Calculated properties

H2S adsorbed on hydroxylated MgO(111), with 13.1 bridging OH per nm², non-dissociative adsorption, θ = 1.09 nm⁻² by r2SCAN+rVV10 -> deformation energy of the surface 0.20 eV, deformation energy of the adsorbate 0.04 eV, interaction energy of the deformed adsorbate and surface -0.58 eV, nonlocal dispersion term of the adsorption energy -0.13 eV, zero-point energy change on adsorption 0.05 eV, highest harmonic wavenumber of the adsorbate 2697 cm-1
N2O adsorbed on bare bixbyite In2O3(111), coverage 0.56 per nm², intact by r2SCAN+rVV10 -> deformation energy of the surface 0.02 eV, deformation energy of the adsorbate 0.01 eV, interaction energy of the deformed adsorbate and surface -0.51 eV, nonlocal dispersion term of the adsorption energy -0.16 eV, zero-point energy change on adsorption 0.02 eV, highest harmonic wavenumber of the adsorbate 2353 cm-1
Zr(NEtMe)4 adsorbed on Si(100)-(2×1), with one OH and one H on each dimer, and every OH on the same side of the row, non-dissociative adsorption, θ = 0.42 nm⁻² by r2SCAN+rVV10 (remark: at best metastable, as a reacted form is lower in r2SCAN+rVV10) -> deformation energy of the surface 0.34 eV, deformation energy of the adsorbate 0.43 eV, interaction energy of the deformed adsorbate and surface -1.87 eV, nonlocal dispersion term of the adsorption energy -0.68 eV
SiHMe3 adsorbed on Ru(0001), with a full layer of H in fcc hollows, coverage 0.99 per nm², intact by r2SCAN+rVV10 -> deformation energy of the surface 0.00 eV, deformation energy of the adsorbate 0.00 eV, interaction energy of the deformed adsorbate and surface -0.38 eV, nonlocal dispersion term of the adsorption energy -0.31 eV